DFT results

compound, case, theory, aluminum-27 nuclear quadrupole coupling eQV_zz/h [MHz], net spin within the atom's Voronoi cell [electrons]
α-Al2O3, "Cu(i), charge +3, spin 1, about S6 symmetry, nucleus: Al with 6 O at 1.80 to 1.98 Å, 2.28 Å from the atom with the most spin, mean of 2 alike", PBEsol on HSE06 geometries, -0.98, -0.004